When trigonal Hg<sub>3</sub>S<sub>2</sub>Te [P3m1] (on the lattice of Cd3S2Te) is calculated with r2SCAN, the avg. NN distance r<sub>NN</sub> is 2.588 Å and the mean distance d<sub>avg</sub> of the 4 nearest atoms from the Hg site is 2.649 Å.